DFT results

Calculations on a Zn atom (bonded to 4 O; 3.11 Å from the defect) at an O vacancy holding one H (charge -1; as H on metal; the missing O was bonded to 3 In and 1 Zn; nearest metals In at 1.8 Å, In at 2.1 Å, Zn at 2.2 Å, In at 2.3 Å and Ga at 3.2 Å) in amorphous In-Ga-Zn oxide (In:Ga:Zn = 2:1:1) with HSE06 on r2SCAN geometries (remark: such values missed their lab check; a learned potential made the glass; it may ionize in a larger cell; metals trap two of the electrons, and in HSE06 such forms are almost never as stable as charge +1) yield a C_Q (e²qQ/h) of ⁶⁷Zn of -13.8 MHz.